At the DFT-LDA level, (Mg, Si)-codoped w-AlN with Mg on 8.33% and Si on 8.33% of cation sites (film orientation (0001), 0% biaxial strain, Al40Mg4Si4N48 simulation cell, one quasi-random structure) (remark: not checked against measurements) shows a clamped static relative permittivity perpendicular to the c axis of 8.26 and a static dielectric constant parallel to c at constant strain, ε∥^S of 9.73.
At the HSE level, La-doped wurtzite ZnO with La on 8.33% of cation sites and charge-compensating vacancies on 4.17% of cation sites (fully relaxed, single Zn42La4O48 SQS) (remark: not checked against measurements) shows a clamped static relative permittivity perpendicular to the c axis of 11.46 and a static dielectric constant parallel to c at constant strain, ε∥^S of 10.47.
According to DFT-LDA, wurtzite GaN with Sc on 25% of the cation sites ((0001) film at -1% biaxial strain, one quasi-random Ga36Sc12N48 cell) (remark: not checked against measurements) has a clamped static relative permittivity perpendicular to the c axis of 10.47 and a static dielectric constant parallel to c at constant strain, ε∥^S of 12.32.
According to r²SCAN+rVV10, wurtzite Al0.75Sc0.25N with Zn on 18.8% of the cation sites and compensating vacancies on 6.25% of the N sites (stress-free, one quasi-random Al27Sc12Zn9N45 cell) has a clamped static relative permittivity perpendicular to the c axis of 9.25 and a static dielectric constant parallel to c at constant strain, ε∥^S of 13.30.
At the DFT-LDA level, wurtzite AlN with Li on 8.33% of the cation sites and Ti on 16.7% of the cation sites (stress-free, one quasi-random Al36Ti8Li4N48 cell) shows a clamped static relative permittivity perpendicular to the c axis of 9.87 and a static dielectric constant parallel to c at constant strain, ε∥^S of 12.40.
According to r²SCAN, wurtzite-structure Al0.83Sc0.17N with 4.17% of its cation sites occupied by Gd (fully relaxed, single Al38Sc8Gd2N48 SQS) has a clamped static relative permittivity perpendicular to the c axis of 9.07 and a static dielectric constant parallel to c at constant strain, ε∥^S of 11.31.
At the HSE level, wurtzite Al0.75Sc0.25N with In on 12.5% of the cation sites (stress-free, one quasi-random Al30Sc12In6N48 cell) shows a clamped static relative permittivity perpendicular to the c axis of 9.27 and a static dielectric constant parallel to c at constant strain, ε∥^S of 11.99.
At the r²SCAN level, wurtzite-structure AlN with 8.33% of its cation sites occupied by In (fully relaxed, single Al44In4N48 SQS) shows a clamped static relative permittivity perpendicular to the c axis of 8.10 and a static dielectric constant parallel to c at constant strain, ε∥^S of 9.50.
According to DFT-LDA, wurtzite ZnO ((0001) film at -1% biaxial strain) (remark: not checked against measurements) has a clamped static relative permittivity perpendicular to the c axis of 9.23 and a static dielectric constant parallel to c at constant strain, ε∥^S of 9.91.
According to DFT-LDA, (Zn, Hf)-codoped w-AlN with Zn on 16.7% and Hf on 16.7% of cation sites (fully relaxed, single Al32Zn8Hf8N48 SQS) has a clamped static relative permittivity perpendicular to the c axis of 9.87 and a static dielectric constant parallel to c at constant strain, ε∥^S of 13.60.
According to HSE, wurtzite-structure Al0.67Sc0.33N with 2.08% of its cation sites occupied by La (fully relaxed, single Al31Sc16LaN48 SQS) has a clamped static relative permittivity perpendicular to the c axis of 9.67 and a static dielectric constant parallel to c at constant strain, ε∥^S of 13.40.
According to r²SCAN, wurtzite-structure ZnO with 16.7% of its cation sites occupied by Mg (film orientation (0001), -3% biaxial strain, Zn40Mg8O48 simulation cell, one quasi-random structure) (remark: not checked against measurements) has a clamped static relative permittivity perpendicular to the c axis of 7.65 and a static dielectric constant parallel to c at constant strain, ε∥^S of 8.28.